With r2SCAN molecular dynamics, we obtain for the recoil ejection of F from the surface of F-substituted Si(100)-(2×1):OH,H (1.7 F/nm² replacing OH, originally one OH and one H per dimer with every OH on the same side of the row) (F atom 0.66 Å below the topmost atom, with 1 F-Si bond to the surface, recoil along the outward surface normal, 1.18 nm² cell, 0 K) (remark: this method missed its lab check on differences between elements' cohesive energies; from the kinematics of one elastic head-on hit from behind, so not a sputtering threshold) a minimum incident He ion energy to reach the recoil threshold of 11.7 eV, a minimum incident Ne ion energy to reach the recoil threshold of 6.73 eV, a minimum incident Ar ion energy to reach the recoil threshold of 7.69 eV, a minimum incident Kr ion energy to reach the recoil threshold of 11.2 eV, a minimum incident Xe ion energy to reach the recoil threshold of 15.2 eV and a critical electron-beam energy for recoil ejection of 55.2 keV.